Crystal & Space group & Theory & Remark & Result \\
\hline
Ag$_2$HgGeTeSe$_3$ & Cm & r2SCAN + spin-orbit coupling & The undoped crystal's own electrons and holes change the coefficient by 10 μV/K or more up to 10¹⁹ per cm³ at 300 K, up to 10²⁰ at 600 K and up to 10²⁰ at 900 K, and the second set's often at heavier doping and lower temperature too. Those values, of which some even have their sign reversed, hang on the gap, and on giving electrons and holes the same relaxation time. r2SCAN usually makes a gap too narrow. HSE06 gives these bands a gap of 0.35 eV & intrinsic carrier density at room temperature 1.5e+18 cm⁻³; intrinsic carrier density at 600 K 7.1e+18 cm⁻³; intrinsic carrier density at 900 K 1.9e+19 cm⁻³ \\
ZrTi2Ni2Pd2As4 & Pm & r2SCAN + spin-orbit coupling & The undoped crystal's own electrons and holes change the coefficient by 10 μV/K or more up to 10²⁰ per cm³ at 300 K, up to 10²¹ at 600 K and up to 10²¹ at 900 K, and the second set's often at heavier doping and lower temperature too. Those values, of which some even have their sign reversed, hang on the overlap, and on giving electrons and holes the same relaxation time. r2SCAN can close a real gap. HSE06 gives these bands no gap & intrinsic carrier density at room temperature 2e+20 cm⁻³; intrinsic carrier density at 600 K 4.3e+20 cm⁻³; intrinsic carrier density at 900 K 7.5e+20 cm⁻³ \\
SrCu2GeSe4 & Ama2 & r2SCAN + spin-orbit coupling & The undoped crystal's own electrons and holes change the coefficient by 10 μV/K or more up to 10¹⁹ per cm³ at 900 K, and the second set's often at heavier doping and lower temperature too. Those values hang on the gap, and on giving electrons and holes the same relaxation time. r2SCAN usually makes a gap too narrow. HSE06 gives these bands a gap of 1.70 eV & intrinsic carrier density at 600 K 1.7e+16 cm⁻³; intrinsic carrier density at 900 K 6.9e+17 cm⁻³ \\
Ba$_6$Hf$_5$S$_{16}$ & I4/mmm & HSE06 + spin-orbit coupling & - & intrinsic carrier density at 900 K 3e+16 cm⁻³ \\
Ag$_3$NbS$_4$ & P-43m & r2SCAN + spin-orbit coupling & - & intrinsic carrier density at 900 K 4.6e+15 cm⁻³ \\
LiAlB14 & Imma & r2SCAN + spin-orbit coupling & - & intrinsic carrier density at 900 K 1.3e+16 cm⁻³ \\
K$_2$AgBi & Cmcm & HSE06 + spin-orbit coupling & - & intrinsic carrier density at 600 K 1.2e+15 cm⁻³; intrinsic carrier density at 900 K 8.9e+16 cm⁻³ \\
AgGa2AsSe2 & I-4m2 & HSE06 + spin-orbit coupling & - & intrinsic carrier density at 600 K 3e+15 cm⁻³; intrinsic carrier density at 900 K 1.1e+17 cm⁻³ \\
SrAg$_2$S$_2$ & P-3m1 & r2SCAN + spin-orbit coupling & - & intrinsic carrier density at 900 K 2.8e+16 cm⁻³ \\
NaCdSb & Pnma & r2SCAN + spin-orbit coupling & The undoped crystal's own electrons and holes change the coefficient by 10 μV/K or more up to 10¹⁸ per cm³ at 300 K, up to 10¹⁹ at 600 K and up to 10²⁰ at 900 K, and the second set's often at heavier doping and lower temperature too. Those values, of which some even have their sign reversed, hang on the gap, and on giving electrons and holes the same relaxation time. r2SCAN usually makes a gap too narrow. HSE06 gives these bands a gap of 0.43 eV & intrinsic carrier density at room temperature 6e+16 cm⁻³; intrinsic carrier density at 600 K 2.1e+18 cm⁻³; intrinsic carrier density at 900 K 9.8e+18 cm⁻³ \\
Hf$_2$N$_2$S & P-3m1 & r2SCAN + spin-orbit coupling & - & intrinsic carrier density at 600 K 3.3e+14 cm⁻³; intrinsic carrier density at 900 K 3e+16 cm⁻³ \\
Ta3AlC2 & P63/mmc & HSE06 + spin-orbit coupling & - & intrinsic carrier density at room temperature 7.5e+19 cm⁻³; intrinsic carrier density at 600 K 1.3e+20 cm⁻³; intrinsic carrier density at 900 K 2.3e+20 cm⁻³ \\